Within r2SCAN+rVV10, Cs6Ag3MnTa2Te12 in Fddd, orthorhombic is found to have a bulk modulus of 16 GPa.
Within r²SCAN, ReRu2Ir in Cmcm, orthorhombic is found to have a bulk modulus of 373 GPa.
W5Re24 in I-43m was studied in r²SCAN, where its bulk modulus equals 372 GPa.
Ca6MgCu22 in Fm-3m, cubic was studied in r²SCAN, where its bulk modulus equals 75 GPa.
LiSrGaAl2N4 in P-1 was studied in r²SCAN, where its bulk modulus equals 134 GPa.
Within r²SCAN, CsSc8Al2N3Te2 in P4/mmm is found to have a bulk modulus of 59 GPa.
Within r²SCAN, Li4HgTeO6 in C2, monoclinic is found to have a bulk modulus of 87 GPa.
Within r²SCAN, Ca2HgO2(O2) in C2/m is found to have a bulk modulus of 71 GPa.
Within GGA-PBEsol, CsNiV3O9 in P-6c2, hexagonal is found to have a bulk modulus of 51 GPa.
Nb2MoO3 in P4/mmm, tetragonal was studied in GGA-PBEsol, where its bulk modulus equals 278 GPa.
InAsO4 in P2_1/c, monoclinic was studied in r2SCAN+rVV10, where its bulk modulus equals 56 GPa.
Cs3Y2I9 in P-3m1, trigonal was studied in r²SCAN, where its bulk modulus equals 12 GPa.